formula	case	method	remark	result
NiAl(110)/TaN(111)/NiAl(110) sandwich with CsCl-type NiAl and 7 atomic planes of N-terminated rock-salt TaN	films in order from the bottom, supercell of 8/11/8 surface cells, strained ≤ 2.4% to match, close-packed rows of each film at 8° then 8° to those of the film below	r²SCAN	this method missed its lab check; an idealized interface; a layer is distorted or partly rebuilt; counted to the lower form of the bare face	work of adhesion (between the lower NiAl and the TaN) 1.31 J/m²
C40 VSi2(0001) / 7 atomic planes of N-terminated rock-salt TiN(111) / C40 VSi2(0001) junction	films in order from the bottom, supercell of 3/7/3 surface cells, strained ≤ 0.6% to match, close-packed rows of each film at 18° then 18° to those of the film below	RPBE	the same calculation in r2SCAN missed its lab check; an idealized interface; a lower structure may exist	work of adhesion (between the lower VSi2 and the TiN) 1.98 J/m²